Within RPBE, molybdenum diffusing through bulk rhodium (remark: the same calculation in r2SCAN missed its lab check) is found to have an Em(Mo_Rh–V_Rh) of 2.06 eV.